First-principles data

We ran PBEsol on the (100) surface of Ag2NiSn [P4/nmm] (6.3 Å film) and found that its mean nearest-neighbour (NN) spacing is 2.636 Å, its slab thickness d between the centres of the outermost atoms is 4.493 Å and its smallest interatomic separation is 2.516 Å.
When Nb4TiN5(110) [I4/mmm] (4.4 Å thin film) is calculated with PBE, the mean nearest-neighbour (NN) spacing is 2.137 Å, the slab thickness d between the centres of the outermost atoms is 2.442 Å and the smallest interatomic separation is 2.022 Å.
We ran PBEsol on the (110) surface of FePt2Ni [Pmmm] (6.5 Å film) and found that its mean nearest-neighbour (NN) spacing is 2.579 Å, its slab thickness d between the centres of the outermost atoms is 4.257 Å and its smallest interatomic separation is 2.561 Å.
We ran PBEsol on CaCdF4(100) [C2/m] (18.7 Å thin film) and found that its mean nearest-neighbour (NN) spacing is 2.328 Å, its slab thickness d between the centres of the outermost atoms is 17.17 Å and its smallest interatomic separation is 2.303 Å.
We ran PBEsol on a thin film exposing the (110) face of MnTe (manganese monotelluride) (~10 Å thick, outermost Mn replaced by Zn) and found that its mean nearest-neighbour (NN) spacing is 2.756 Å, its thickness excluding van der Waals radii is 7.962 Å and its nearest-neighbour distance from a substitution site to the rest of the slab is 2.769 Å.
We ran PBEsol on wurtzite aluminium arsenide(11-20) [P63mc] (8.0 Å thin film) and found that its mean nearest-neighbour (NN) spacing is 2.426 Å, its slab thickness d between the centres of the outermost atoms is 6.452 Å and its smallest interatomic separation is 2.407 Å.
When a freestanding sheet of Sb2Te3 (diantimony tritelluride) [Pnma] (2L) is calculated with PBE+D3(BJ), the mean nearest-neighbour (NN) spacing is 2.903 Å, the thickness excluding van der Waals radii is 12.64 Å and the mean interlayer distance is 6.694 Å.
We ran PBEsol on FeCoB(110) [Fmmm] (7.1 Å thin film) and found that its mean nearest-neighbour (NN) spacing is 2.024 Å, its slab thickness d between the centres of the outermost atoms is 6.340 Å and its smallest interatomic separation is 1.933 Å.